Task: estimate the DFT-r2SCAN result for the AsCrPd (001) surface (Pnma) (3.8 Å film).
Answer: electron work function 4.36 eV

Task: estimate the BEEF-vdW result for the (110) surface of Pt2Au (I4/mmm) (4.0 Å film).
Answer: electron work function 5.82 eV

Q: What does DFT-HSE06 give for the BaCu₂GaS₄ (100) surface (I4̄2m) (9.5 Å film) (remark: doubtful: the cell's symmetry or starting geometry may have kept it from a lower structure)?
A: The electron work function is 5.73 eV.

Q: What does DFT-r2SCAN give for the Ag₂Au₃In (100) surface (Pmmn) (4.8 Å film)?
A: The electron work function is 4.56 eV.

Q: What does DFT-PBEsol give for the MgNiSc (110) surface (P4/mmm) (9.0 Å film)?
A: The electron work function is 3.66 eV.

Task: estimate the DFT-HSE06 result for the Ga₃Ge₂Sc₃Zn (101̄0) surface (P6̄2m) (11.8 Å film).
Answer: electron work function 3.35 eV

Task: estimate the DFT-PBEsol result for the (010) surface of LaCrS3 (Pnma) (7.5 Å film).
Answer: electron work function 4.94 eV

Q: What does r2SCAN+rVV10 give for the AgCaSr (100) surface (I4mm) (9.5 Å film)?
A: The electron work function is 3.11 eV.

Task: estimate the DFT-PBEsol result for the Au₂InSr (101̄0) surface (P6₃/mmc) (8.3 Å film).
Answer: electron work function 3.46 eV

Task: estimate the MS-B86bl result for the Ag₃F₂S (010) surface (Immm) (7.3 Å film).
Answer: electron work function 4.83 eV

Task: estimate the vdW-DF result for a slab cut parallel to the (001) plane of B₂MoNi (about 13 Å thick (on the ordered crystal's own axes), with Co for the outermost Ni) (remark: doubtful).
Answer: electron work function 4.13 eV

Q: What does HSE12 give for the Ag₃Pt₂ (101) surface (I4/mmm) (11.0 Å film)?
A: The electron work function is 4.69 eV.

Task: estimate the DFT-PBEsol result for the AlInPt₄Y₂ (101̄0) surface (P3̄m1) (11.5 Å film).
Answer: electron work function 3.80 eV

Q: What does optB88-vdW give for the Al₃Ge₂MnY₃ (101̄0) surface (P6̄2m) (6.0 Å film) (remark: not the ground state)?
A: The electron work function is 3.03 eV.

Q: What does vdW-DF3-opt1 give for the Nb₁₁W (001) surface (Immm) (14.7 Å film)?
A: The electron work function is 3.82 eV.

Q: What does DFT (LDA) give for an ultrathin sheet of Bi₂Cu₂O₂SSe (P4mm) (1 layer) (remark: doubtful)?
A: The electron work function is 5.86 eV.